Computed values

## amorphous oxide of Ga and Zn in the atomic ratio 5:1, O atom (bonded to 3 Ga at 1.86 to 1.93 Å), defect-free quenched configuration #3
LAK on r²SCAN geometries results
remark: such values missed their lab check; a learned potential made the glass
electric quadrupole coupling constant C_Q of the O-17 nucleus: 5.32 MHz

## HfO2(-111) (monoclinic), bare then modified, O ⟶ 2 Br at 3.1 nm⁻², recoil ejection of Hf from the surface, kick along the outward normal to the Hf atom, which has 5 Hf-O and 2 Hf-Br bonds to the surface and lies 2.43 Å below the highest atom, 1.31 nm² cell at 0 K, one trajectory after a recoil of 18.24 eV, the departing fragment being the kicked atoms with any ligands that hung on them, less any that have broken away
r²SCAN molecular dynamics results
remark: may be off, as the trajectory didn't conserve energy well
force pulling the departing fragment back at t = 172.72 fs: 2.44 eV/Å
force pulling the departing fragment back at t = 271.72 fs: -3.93 eV/Å
force pulling the departing fragment back at t = 316.24 fs: 1.15 eV/Å
force pulling the departing fragment back at t = 365.6 fs: -0.78 eV/Å

## the gas-phase ligand exchange Ti(CH3)3F + Al(CH3)3 → Ti(CH3)4 + Al(CH3)2F
ωB97X-D3(BJ) results
Ti–F interatomic distance for the bond that reacts in the first reactant: 1.77 angstrom
Mayer bond order (MBO) of the reactive Ti–F bond in the first reactant: 0.94
Ti partial charge in the first reactant (Hirshfeld scheme): 0.61 e
d(Al–C) of the reacting bond in the second reactant: 1.96 angstrom
BO_Mayer(Al–C) of the reacting bond in reactant 2: 1.05
Al Hirshfeld charge (reactant 2): 0.59 e

## monolayer PbGeSSe in the SnS structure (Ge, S above, Pb, Se below), uniform switching path, fixed lattice constants
DFT (PBEsol) results
remark: not checked against measurements
barrier to polarisation reversal: 178.50 meV per 4-atom cell

## amorphous oxide of In and Ga in the atomic ratio 3:1, O atom (bonded to 3 In and 1 Ga; 2.69 Å from the defect) at an O vacancy holding two H (charge +2; as one H on metal and a hydroxyl; the missing O was bonded to 3 In and 1 Ga; nearest metals In at 2.1 Å, Ga at 2.2 Å, In at 2.2 Å, In at 2.5 Å and In at 3.4 Å)
r2SCAN meta-GGA results
remark: not checked against measurements; a learned potential made the glass; without the cell's charged background, about 0.2 eV higher per unit of positive charge; with the core hole its sign may differ
O 1s binding energy shift in the initial-state approximation, relative to the O mean in the pristine film: 0.31 eV
initial-state ΔBE(O 1s) vs. the same atom without the defect: 0.52 eV

## cubic AlAs, defect pair of an oxygen dopant on an arsenic site and a carbon dopant on an arsenic site, charge 0, Cs symmetry, atom: the defect's O, with 3 Al as neighbours
r2SCAN meta-GGA results
remark: further local modes may be missing
maximum eigenvalue of the atom's 3×3 on-site Hessian block (all other atoms frozen): 10.4 eV/Å²
middle eigenvalue of the on-site force-constant matrix with all other atoms held fixed: 9.87 eV/Å²
on-site IFC (softest axis, other atoms fixed): 5.63 eV/Å²

## bixbyite In2O3 (Ia-3), N on O's site next to Ti on In's site, charge 0, on the In site with 6 O at 2.13 to 2.23 Å, atom: Ti with 1 N at 1.86 Å and 5 O at 2.00 to 2.32 Å, part of the defect
HSE06 ΔSCF on r²SCAN geometries results
remark: such values missed their lab check, which had only other elements
Ti 2p BE shift referenced to the titanium-on-indium defect with charge +1: -1.29 eV

## NiSi2, open step along [11-2] on the (111) surface, structure: fluorite (C1), reconstruction: none, terrace termination: full Si-Ni-Si layer, step height: one layer, vicinal surface: (597), terrace width: 13.3 Å, edge termination: third lowest in PBEsol energy at mid-range μ, least coordinated atom: Ni (CN 4), Si deficiency relative to bulk and terraces: 1 per period
LDA on rescaled PBEsol geometries results
remark: the same calculation in r2SCAN+rVV10 missed its lab check
step formation energy per period at chemical potentials midway between the elemental limits: 1467 meV
ledge energy per unit length at the centre of the chemical potential window set by the pure elements: 223.3 meV/Å
step energy per repeat unit under Ni-rich conditions (Δμ_Ni = 0 relative to elemental Ni): 1122 meV
step energy per repeat unit under Si-rich conditions (Δμ_Si = 0 relative to elemental Si): 1812 meV

## rhombohedral Bi(11-20) surface (R-3m), A7 structure, 15.9 Å slab, relaxed in the 1×1 cell, cut between atomic planes 2.27 Å apart, for the Bi atom 1.97 Å below the outermost atom
r2SCAN meta-GGA results
remark: may depend on the slab's thickness
outward displacement from the ideal bulk position: 0.11 angstrom
lateral atomic relaxation from the bulk-truncated position: 0.08 angstrom
Bader effective charge Q: 0.02 e
nearest-neighbour Bi-Bi distance: 3.056 angstrom

## O vacancy close to the o-Hf0.5Zr0.5O2(100)/a-Al2O3 heterointerface, 5.9 Å into the orthorhombic Hf0.5Zr0.5O2 from interface 1, at a site bonded to 1 Hf + 2 Zr, Fermi level at the VBM of orthorhombic Hf0.5Zr0.5O2, against O2 molecules
r2SCAN meta-GGA results
remark: one site in one model; the defect moves or rebonds away from this site; not checked against measurements
E_form(q = +2): -0.79 eV

## InGaZnO4 (P2/m), N on O's site next to Zn on Ga's site, with its cations ordered, on the O site with 2 Ga + 2 Zn neighbours at a mean 1.99 Å, net spin 2 μB at charge +2 and 1 μB at charge +1, in a metastable form at charge +1
r2SCAN meta-GGA results
remark: one charge is never the lowest (negative U); such barriers missed their lab check, and real ones can be far lower
hole capture barrier E_b (classical, CCD, initial charge state q = +1): 0.01 eV

## β-Si3N4(0001) with surface densities of 6.0 nm⁻² for OH and 6.0 nm⁻² for NH, those unreacted N-H bonds that were held in place (8 per cell) around the step O-H* + Hf(NMe2)4 → O-Hf(NMe2)3* + HNMe2, simulation cell of 1.5 nm²
finite-field PBEsol results
remark: not checked against measurements; the product may have lower forms; each bond is taken as a local mode
sum of the infrared intensities of their stretching vibrations after the step, for light polarized along the surface normal: 112 km/mol

## trigonal Ta2N (P-3m1), free-standing 0.44 nm diameter [10-10] nanowire, wire stoichiometry Ta4N2, 6 atoms in the 1D unit cell
r2SCAN meta-GGA results
remark: magnetic here, unlike the bulk, perhaps spuriously; functionals differ widely on its moments
smeared DOS at E_F (Fermi level inside the gap): 0.0954 states/(eV atom)

## V_N–F pair near the Si3N4/Al0.25Ga0.75N heterointerface on the polar faces, in Al0.25Ga0.75N, 3.9 Å from the metal-polar Al0.25Ga0.75N(0001)/Si3N4 interface (no. 1)
HISS results
remark: one site in one model; a metastable level in HSE06; the same calculation in HSE06 missed its lab check
(+2/+1) charge transition level above the VBM of Al0.25Ga0.75N: 3.34 eV
(+1/0) charge transition level above the VBM of Al0.25Ga0.75N: 2.98 eV

## hydroxylated α-cristobalite SiO2(101) (single silanols, 4.9 OH/nm²), reaction O-La(C5H5)2* + H2O → O-La(C5H5)(OH)* + CpH (co-reactant's ligand exchange; following O-H* + LaCp3 → O-La(C5H5)2* + CpH; the grafted La is bonded to two O and two OH of the surface), simulation cell of area 1.63 nm²
rev-vdW-DF2//r²SCAN+rVV10 results
remark: r2SCAN+rVV10 missed its lab check on barriers; a lower path may exist
activation energy E_a measured from the adsorbed state: 0.96 eV
TS energy relative to isolated reactants: 0.18 eV
reverse energy barrier from the product state before desorption: 0.37 eV
largest energy rise from any state to any later state along the reaction coordinate, including product desorption: 0.96 eV

## amorphous phase of Ta54Al36N10, quenched from the melt
DFT (PBEsol) results
remark: a learned potential made the glass
electronic density of states at the Fermi energy: 0.53 states/(eV atom)